Simulation summary

Calculations on TaNb5O15 (P1, #1) with GGA-PBEsol yield a reciprocal of the direction-averaged inverse hole effective mass of 2.036 m0 and an energy relative to the composition-weighted average of Ta2O5 and Nb2O5 in their Cm forms of -1.889 meV atom⁻¹.